Simulation summary

Crystal  Space group  Case  Method  Remark  Result
TiVN2  R-3m  (10-14) surface, slab: large  RPBE  relaxed again into space group C2/c  energy of hydrogen adsorption with the revised Perdew–Burke–Ernzerhof (RPBE) functional 0.26 eV
MgHfZr4N6 (magnesium hafnium zirconium nitride)  R-3m  (10-14) slab  RPBE  -  energy of hydrogen adsorption with the revised Perdew–Burke–Ernzerhof (RPBE) functional -0.85 eV
Mn2Pd9I (manganese palladium iodide)  P-4m2  (0 0 1) slab, slab: large  RPBE  -  energy of hydrogen adsorption with the revised Perdew–Burke–Ernzerhof (RPBE) functional -0.01 eV; energy of adsorption of CO (GGA-RPBE) -0.01 eV; E_ads(H) − E_ads(CO) (RPBE) 0.00 eV
Ni6GaGe2Sb  P3m1  -  RPBE  +0.05 eV on another face  energy of hydrogen adsorption with the revised Perdew–Burke–Ernzerhof (RPBE) functional -0.51 eV
Ta7WSi16  F222  (103) surface  RPBE  -  energy of hydrogen adsorption with the revised Perdew–Burke–Ernzerhof (RPBE) functional -0.12 eV; energy of nitrogen adsorption with the revised Perdew–Burke–Ernzerhof (RPBE) functional -0.65 eV; RPBE adsorption energy difference E_ads(H) − E_ads(N) 0.53 eV
ZrCuH (zirconium copper hydride)  P4/nmm  (0 0 1) slab  RPBE  -  energy of hydrogen adsorption with the revised Perdew–Burke–Ernzerhof (RPBE) functional -0.74 eV; energy of nitrogen adsorption with the revised Perdew–Burke–Ernzerhof (RPBE) functional -2.80 eV; RPBE adsorption energy difference E_ads(H) − E_ads(N) 2.05 eV
NiIrGe2 (nickel iridium germanide)  P2_1/c  (0 1 2) slab  RPBE  -  energy of hydrogen adsorption with the revised Perdew–Burke–Ernzerhof (RPBE) functional -0.30 eV
NbGa2 intermetallic  Cmmm  (3 1 1) slab  RPBE  -  energy of hydrogen adsorption with the revised Perdew–Burke–Ernzerhof (RPBE) functional -0.29 eV